DFT results

Ru(0001), with a quarter layer of O in hcp hollows (2×2), surface Ru atom (bonded to O and 9 Ru, and to N of the adsorbate; 1.0 Å below the adsorbate-free surface's top heavy atom; one of 2 alike) beside the adsorbed product of the step Hf(NMe2)4 → Hf(NMe2)3* + NMe2*, coverage 0.99 per nm² by r2SCAN on r2SCAN+rVV10 geometries (remark: the product may have lower forms) → Bader charge of Ru (ground state) 0.34 e, Bader charge of Ru (with the core hole, counting its charge) 0.04 e, range of the initial-state Ru 3d5/2 shifts over the like atoms (highest less lowest) 0.08 eV
bare RuAl(110), surface Ru atom (bonded to 6 Al and 4 Ru, and to Cl of the adsorbate; 0.1 Å above the adsorbate-free surface's top heavy atom) beside intact adsorbed PCl3, coverage 1.00 per nm² by r2SCAN on r2SCAN+rVV10 geometries (remark: at best metastable, as a reacted form is lower) → Bader charge of Ru (ground state) -1.50 e, Bader charge of Ru (with the core hole, counting its charge) -1.37 e